First-principles data

CoPtPdNi5 [P4/mmm] by PBEsol → mean atomic volume 12 Å³/atom